Calculated properties

We ran LAK on r²SCAN geometries on an O atom (bonded to 2 In, 1 Ga and 1 Zn; 3.01 Å from the defect) at interstitial H (charge -1; as H on metal; nearest metals Zn at 1.6 Å, Ga at 1.7 Å, Zn at 3.0 Å, Zn at 3.2 Å and Ga at 3.3 Å) in amorphous form of InGaZnO$_{4}$ (remark: such values missed their lab check; a learned potential made the glass; usually not the lowest form at this charge) and found that its quadrupole coupling C_Q of ¹⁷O is -3.00 MHz.